DFT results

Within r²SCAN, tetragonal Ba₂PtO₂ (I4/mmm, No. 139) is found to have an average volume per atom of 20.3 Å3/atom.

monoclinic sodium azide was studied in derived from r²SCAN and from the RPA on formation and cohesion (on PBE's orbitals), where its shift in formation energy E_f due to the RPA correction equals 0.17 eV atom⁻¹.

Within r²SCAN, SrLa3FeN4 (P4/nmm) is found to have a formation energy per atom of -1.19 eV atom⁻¹.

In experiments on Li0.5Fe1.5CrO4 (alloy, spinel), the saturation moment per atom is 0.12 μB. orthorhombic LiFe₃Cr₂O₈ (Imm2, No. 44) was studied in r²SCAN+U, where its largest site-resolved magnetic moment equals 3.94 μB, its μ_0M_s equals 0.40 T and its magnetic energy difference ΔE = E_other − EFM (lowest-energy other order) equals -115 meV per magnetic atom.

Within PBE, orthorhombic Nb₄SnB₄ (Immm, No. 71) is found to have a total magnetic moment per atom of 0.00 μB/atom.

orthorhombic Cs₂PtBrCl₃ (Amm2, No. 38) was studied in HSE06, where its calculated minimum direct band gap equals 3.42 eV.

orthorhombic Ca₅CdSn₃ (Cmcm, No. 63) was studied in r²SCAN, where its total magnetic moment per atom equals 0.00 μB/atom.

Within r²SCAN+rVV10, monoclinic GdCBr (C2/m, No. 12) is found to have a largest site-resolved magnetic moment of 6.90 μB, a μ_0M_s of 0.00 T, a magnitude of the spin polarization at the Fermi level of 0.0 % and a magnetic energy difference ΔE = E_other − EFM (lowest-energy other order) of -13 meV per magnetic atom.

Sr3CrSbO3 (P63/m) was studied in r²SCAN+rVV10, where its average volume per atom equals 20.7 Å3/atom.

rhombohedral SrLaCoFeO₆ (R3, No. 146) was studied in r²SCAN+U, where its average volume per atom equals 11.4 Å3/atom.

Within HSE06+D3, orthorhombic FrAlHBr₃ (P2₁2₁2₁, No. 19) is found to have a calculated energy gap of 6.40 eV.

Within r²SCAN, orthorhombic TaFeGe (Pnma, No. 62) is found to have an average volume per atom of 14.5 Å3/atom.